First-principles data

GW (G₀W₀@HSE06) run on tetragonal ordered Mg₀.₂₅Zn₀.₅Hg₀.₂₅Te (I4̄) finished: calculated min. direct gap = 2.137 eV
PBEsol+D3 run on triclinic C₆H₁₄N₂Te₁₀ (P1̄), -0.8% uniaxial strain along [100] finished: calculated min. direct gap = 0.849 eV
HSE06+D3 run on C6Br6 (P21/c), +0.75% biaxial strain in the (100) plane finished: calculated min. direct gap = 3.689 eV, harmonic average of the effective mass of holes over crystal directions = 2.300 m_e, energy relative to the unstrained structure = -0.052 meV per atom, mean biaxial stress (tension positive) = 0.073 GPa
GGA-PBEsol run on orthorhombic SrSc₂S₃O (Cmc2₁), +0.75% biaxial strain in the (001) plane finished: calculated min. direct gap = 1.014 eV